DFT results

crystal  case  theory  remark  result
TiF4 adsorbed on Al-terminated γ-TiAl(110) precovered with 17.5 F per nm²  1.37 nm² cell  optB88-vdW//rev-vdW-DF2  the same calculation in rev-vdW-DF2 missed its lab check on clean surfaces; the surface itself rearranges; the layer rearranges into a lower form than its reference; an adsorbed state may be short-lived; the layer has a lower arrangement that the search missed; the search may have missed a lower arrangement of the layer; may include a further rebuilding of the surface  chemisorption or physisorption energy (negative if bound) -0.45 eV
acetylacetone (enol) adsorbed on Si(111), with one OH on each top Si atom  coverage 0.87 × 10¹⁴ cm⁻², molecular state  HSE06-D3//r2SCAN+rVV10  not checked against measurements; an idealized termination  E$_{slab}$+ads − E$_{slab}$ − E$_{ads}$,free -0.79 eV
Cl* on Si-terminated PtSi(011), axes b < a < c, pre-covered by 3.8 CH$_{3}$*/nm²  slab area 1.58 × 10⁻¹⁴ cm² per cell  optB88-vdW//rev-vdW-DF2  the same calculation in rev-vdW-DF2 missed its lab check on clean surfaces  chemisorption or physisorption energy (negative if bound) -3.89 eV; weakening of adsorption relative to the clean surface (positive if weaker) -0.10 eV
Hf(NMe2)4 adsorbed on AlN(10-10), with one OH on each top Al and one H on each top N  coverage 1.08 × 10¹⁴ cm⁻², molecular state  ωB97M-V//r2SCAN+rVV10  not checked against measurements; the surface is metastable, as it has a lower form; at best metastable, as a reacted form is lower in r2SCAN+rVV10  E$_{slab}$+ads − E$_{slab}$ − E$_{ads}$,free -1.42 eV